crystal & symmetry & theory & electrons per atom (filled shells, Rh 4d) & band centre from the Fermi level (filled shells, Rh 4d) [eV] & electrons per atom (filled shells, Bi 6s) & band centre from the Fermi level (filled shells, Bi 6s) [eV] & electrons per atom (filled shells, Bi 6p) & band centre from the Fermi level (filled shells, Bi 6p) [eV] \\
\hline
orthorhombic Bi$_{3}$Rh$_{4}$Sr$_{2}$ & Cmce & r2SCAN meta-GGA & 8.6 & -2.00 & 1.7 & -11.47 & 3.4 & -3.52 \\